- Co2LuGe2 [Fmmm]: HISS volume 14.8 Å³ per atom
- NiAu3 [P4/mmm], -1.5% biaxial strain in the (001) plane: MACE-MPA-0 (machine-learned potential) energy relative to the unstrained cell 1.314 meV/atom, mean in-plane stress, positive in tension -1.006 GPa
- TiAgKF6 [P312]: LDA volume 15.7 Å³ per atom
- AuBa2O2F [R-3m]: PET-OMAD-S (machine-learned potential) lowest optical phonon at the zone centre (negative if imaginary) 44.43 cm⁻¹
- silica (SiO2) [C2221]: r2SCAN formation energy -3.01 eV per atom; vs measured: SiO2 (α-quartz, P3121): formation enthalpy = -217.5 kcal/mol (rotating-bomb calorimetry)
- SnZn4Se5 [Imm2], -0.5% biaxial strain in the (001) plane: PBEsol lowest optical phonon at the zone centre (negative if imaginary) 14.09 cm⁻¹
- RhNaRb2I2Br4 [C2/m]: PBEsol elastic Debye temperature 108.9 K
- lithium indium oxide (LiInO2) [P3m1]: PBEsol bulk modulus 105 GPa
- InZnPtTi [F-43m]: r2SCAN formation energy -0.48 eV per atom
- AlScCu2Cl8 [C2]: PBEsol+D3(BJ)-ATM (remark: doubtful) electron effective mass 5.46 electron masses
- LiNaSeO4 [I-4]: HSE06 formation energy -1.45 eV per atom
- BaMgS2O8 [R-3]: PET-MAD-S 1.6+D3(BJ) (machine-learned potential) (remark: without LO-TO splitting) highest zone-center phonon 1160 cm⁻¹